Calculated properties

formula & system & theory & remark & Ga 1s binding energy shift in the initial-state approximation, relative to the Ga mean in the pristine film [eV] & Ga 1s BE shift (initial state only, same atom, defective minus pristine) [eV] \\
\hline
amorphous InGaZnO$_4$ generated with a cooling rate of 3 K/ps & Ga atom (bonded to 4 O; 3.61 Å from the defect) at interstitial H (charge -1; as H on metal; nearest metals Zn at 1.7 Å, In at 1.8 Å, In at 2.8 Å, Ga at 3.3 Å and Zn at 3.5 Å) & r²SCAN & not checked against measurements; a learned potential made the glass; usually not the lowest form at this charge; without the cell's charged background, about 0.2 eV higher per unit of positive charge; with the core hole its sign may differ & -0.13 & -0.01 \\